Calculated properties

At the WC level, KAuTe (F-43m) shows a calculated band gap of 0.00 eV.
At the TASK level, rhombohedral Ga2AlB2As5 (R3m) shows a calculated band gap of 0.67 eV.
At the HISS level, rhombohedral ordered SnS0.2Se0.6Te0.2 (R3m) (+0.75% [0001] uniaxial strain) shows a calculated band gap of 0.35 eV.
At the HISS level, monoclinic CaClI (C2/m) (+1.5% [001] uniaxial strain) shows a calculated band gap of 5.80 eV.
According to MVS, monoclinic WAlO4 (C2/m) (biaxial ε_∥ = -1%, (001) plane) has a calculated band gap of 1.75 eV.
According to PBEsol, monoclinic ordered CdSiP1.5As0.5 (C2) has a calculated band gap of 1.16 eV.
According to MN15, Ca2BiBr (R-3m) (+1% uniaxial strain along [0001]) has a calculated band gap of 1.77 eV.
According to HSE06, Na2HgSe2 (I4/mmm) has a calculated band gap of 1.96 eV.
According to HSE06, PbSn2HgTe4 (P2/m) has a calculated band gap of 0.00 eV.
According to GLLB-SC, trigonal ordered Ga0.5Al0.5N (P3m1) (6 GPa) has a calculated band gap of 4.86 eV.
At the LDA level, trigonal WMo2S5Se (P3m1) shows a calculated band gap of 0.53 eV.
At the r2SCAN level, orthorhombic AuMg3Zn2 (Amm2) shows a calculated band gap of 0.00 eV.
At the r2SCAN level, Au3NbSeTe3 (R3m) shows a calculated band gap of 1.12 eV.
At the PBEsol level, rhombohedral Ta3Mo3Sb2 (R32) shows a calculated band gap of 0.00 eV.
According to HSE06, Cu2HgTiSSe3 (Cm) (+3% shear strain between [001] and [010]) has a calculated band gap of 1.03 eV.
At the HSE06 level, monoclinic Zr2Co2FeNi (C2/m) (with the lattice vectors of Zr2Co2NiPd) shows a calculated band gap of 0.00 eV.
According to PBEsol+DMFT, orthorhombic BaSrCaFeO5 (Imm2) (4 GPa) has a calculated band gap of 0.00 eV.
At the MS2 level, InAlPAs (R3m) shows a calculated band gap of 1.72 eV.
At the TM level, Ruddlesden-Popper barium orthostannate (I4/mmm) (biaxial ε_∥ = -0.8%, (001) plane) shows a calculated band gap of 2.97 eV.
According to HSE06, trigonal ZrTi2Ni3Si3 (P3m1) has a calculated band gap of 1.00 eV.
At the r2SCAN level, tetragonal Ba3Ti2O7 (I4/mmm) shows a calculated band gap of 2.30 eV.
According to rSCAN, tetragonal ordered AlAs0.5Sb0.5 (P-4m2) (biaxially strained by +2.4% in the (001) plane, cell otherwise fixed) has a calculated band gap of 0.99 eV.
According to r2SCAN, trigonal ordered Sn0.25Si0.75 (P3m1) (with the lattice vectors of GeSi3) has a calculated band gap of 0.00 eV.
According to optPBE-vdW, tetragonal HfCuCd (P4/nmm) has a calculated band gap of 0.00 eV.
At the r2SCAN level, orthorhombic Ti2ZnGe3 (Amm2) (biaxially strained by +2% in the (100) plane, cell otherwise fixed) shows a calculated band gap of 0.00 eV.
According to SOGGA, monoclinic Mo2WRuCN (C2) has a calculated band gap of 0.00 eV.
According to rSCAN, cubic Ca3PbF8 (Pm-3m) has a calculated band gap of 5.47 eV.
At the PBEsol0 level, antiperovskite Mg3NBi shows a calculated band gap of 1.92 eV.
According to r2SCAN+rVV10, tetragonal YZnNiSn2 (I-4m2) (with the lattice vectors of YZnNiGe2) has a calculated band gap of 0.00 eV.
At the HSE06 level, rhombohedral ordered InP0.25As0.25Sb0.5 (R3m) (1 GPa) shows a calculated band gap of 0.00 eV.
According to v2-sregTM, trigonal Hf2TaSe4Te2 (P3m1) has a calculated band gap of 0.00 eV.
According to HSE06, rhombohedral TlBiS2 (thallium bismuth sulfide) (R-3m) has a calculated band gap of 0.92 eV. As measured, TlBiS2 (R-3m) has a band gap of 0.4 eV.